Calculated properties

Task: estimate the ωB97M-V/SMD//B3LYP-D4 result for the aqueous cleavage of the Ga-N bond of Ga(OH)2(H2O)-NHGa(OH)2(H2O) (a cluster model of GaN) by HF2⁻ (3 further explicit waters, etchant at 1 mol/L, a path on which the metal first binds the new group) (remark: this method missed its lab check; the metal has fewer neighbors than in many solids, so may react far more easily than its film; the metal may hold too few waters; ωB97M-V's barriers on metals are below measured ones; forms with a further bridge, which can be much lower, were left out).
Answer: activation free energy at 25 °C (largest rise from the reactants or any earlier minimum) 56.9 kJ/mol and log10 of the per-bond transition state theory rate in s⁻¹ at 25 °C in 1 M etchant 2.8